Computed values

hexagonal NbSe2 in #194, 2D slab, 1L nanosheet by PBE+D3(BJ) => density of states within about 0.2 eV of the Fermi energy 0.889 states/eV per atom
hexagonal AlAg in #187, (11-20)-oriented surface, 8.8 Å thick by WC (remark: doubtful) => density of states within about 0.2 eV of the Fermi energy 0.408 states/eV per atom
NiB in Cmcm, (001) surface, 10.4 Å film by PBE => density of states within about 0.2 eV of the Fermi energy 0.282 states/eV per atom
RuAl in P213, (001) surface, 4.8 Å film by optB88-vdW => density of states within about 0.2 eV of the Fermi energy 1.239 states/eV per atom
TiWCP in R3m by rVV10 => density of states within about 0.2 eV of the Fermi energy 0.520 states/eV per atom, average Fermi velocity 3.922 10⁵ m/s
C40 NbSi2 in #180, (0001)-oriented surface, 4.4 Å thick by LDA => density of states within about 0.2 eV of the Fermi energy 0.765 states/eV per atom
monoclinic GeCSi6 in #8, (010)-oriented surface, 9.3 Å thick by PBE => density of states within about 0.2 eV of the Fermi energy 0.251 states/eV per atom
cubic AlNiMnSi in #216, (110)-oriented surface, 6.0 Å thick by PBE (remark: doubtful) => density of states within about 0.2 eV of the Fermi energy 0.550 states/eV per atom, spin polarization P close to the Fermi level -11.24 %, largest single-site spin moment (m_max) 3.123 μB
NbPSe in Immm by PBE => density of states within about 0.2 eV of the Fermi energy 0.465 states/eV per atom
hexagonal AlNb in #187, (11-20)-oriented surface, 8.8 Å thick by PBEsol (remark: doubtful) => density of states within about 0.2 eV of the Fermi energy 0.885 states/eV per atom
monoclinic ReVSi4 in #12, (100)-oriented surface, 11.6 Å thick by PBE => density of states within about 0.2 eV of the Fermi energy 0.559 states/eV per atom
tetragonal Ni2Fe3 in #139, (110)-oriented surface, 3.5 Å thick by PBE => density of states within about 0.2 eV of the Fermi energy 1.081 states/eV per atom, spin polarization P close to the Fermi level -68.05 %, largest single-site spin moment (m_max) 2.929 μB
orthorhombic CdAg2 in #71 by PBE => density of states within about 0.2 eV of the Fermi energy 0.299 states/eV per atom, average Fermi velocity 13.06 10⁵ m/s
orthorhombic PtTiSi2 in #31, (100)-oriented surface, 7.1 Å thick by PBE => density of states within about 0.2 eV of the Fermi energy 0.608 states/eV per atom
NbZrS2Te2 in P2/m, sheet, 2 layers by optB88-vdW (remark: doubtful: the k-mesh, or the interpolation on it, may be too coarse) => density of states within about 0.2 eV of the Fermi energy 0.609 states/eV per atom
Ru2FePb in Fm-3m by PBE (remark: doubtful) => density of states within about 0.2 eV of the Fermi energy 0.551 states/eV per atom, spin polarization P close to the Fermi level 56.53 %